Simulation summary

Crystal, Case, Method, Remark, "Thickness-extensional coupling factor squared, k_t² [%]"
wurtzite ZnO with Na on 16.7% of the cation sites and B on 16.7% of the cation sites, "stress-free, one quasi-random Zn32Na8B8O48 cell", PBEsol, not checked against measurements, 9.0
wurtzite ZnO:Ce with 4.17% cation-site substitution and 4.17% of cation sites vacant for charge compensation, "fully relaxed Zn44Ce2O48 supercell, one special quasi-random structure", LDA, not checked against measurements, 5.6
wurtzite ZnO with Cd on 8.33% of the cation sites, "(0001) film at +3% biaxial strain, one quasi-random Zn44Cd4O48 cell", r2SCAN+rVV10, not checked against measurements, 20.3
wurtzite GaN with 8.33% of the anions replaced by P, fully relaxed Ga48P4N44 supercell, r2SCAN+rVV10, not checked against measurements, 1.3